DFT results

Q: What does r2SCAN+rVV10 give for LiTlSnSe2 in C2/m?
A: The dNN(Li–Se) is 2.51 angstrom, the dNN(Sn–Se) is 2.69 angstrom and the dNN(Tl–Se) is 3.12 angstrom.

Q: What does r2SCAN meta-GGA give for YZnGa2 in Cmcm?
A: The dNN(Ga–Ga) is 2.58 angstrom, the dNN(Zn–Ga) is 2.65 angstrom and the dNN(Y–Ga) is 2.96 angstrom.